Crystal & Symmetry & Case & Theory & Remark & Result \\
\hline
hexagonal lanthana & P$\bar{3}$m1 & Zr-Si pair (Zr$_{\mathrm{La}}$–Si$_{\mathrm{La}}$), q = +1, S = 1/2, approximate Cs symmetry & DD-PBE0 on HSE06 geometries & this charge is never the stable one & net spin on all the La atoms 0.14 electrons; net spin on all the O atoms 0.33 electrons; net spin on all the Si atoms 0.01 electrons; net spin on all the Zr atoms 0.52 electrons \\
GaAs (111)B (clean, 2x2 reconstruction) & - & reaction PH2C(CH3)3(g) → PHC(CH3)3* + H* (dissociative adsorption) at two atoms of one trimer (bare As and bare As), 1.66 nm² surface cell & ωB97M-V//r²SCAN+rVV10 & not checked against measurements & adsorption energy before reaction (negative if bound) -0.52 eV; reaction energy (from the separated reactants to the product) -0.07 eV \\
a single Ti adatom at a B step (with a triangular microfacet) of Co(0001) & - & - & RPBE & - & distance to the nearest Co atom (at the step's foot) 2.35 Å; Bader charge (at the step's foot) 1.04 e; magnitude of its Hirshfeld spin moment (at the step's foot) 1.14 μB \\
clean Si0.75Ge0.25(001)-2×1, strained to the lattice of Si (−1.0%) & - & reaction Sn (adatom) + Si (top layer) → Sn (top layer) + Si (adatom) (an adatom's exchange into the top layer), 2.36 nm² cell & HSE06-D3(BJ)//r²SCAN+rVV10 & not checked against measurements; a spin crossing wasn't calculated; its electronic state is in doubt; one random arrangement of the alloy & activation barrier 1.54 eV; reverse barrier 1.28 eV \\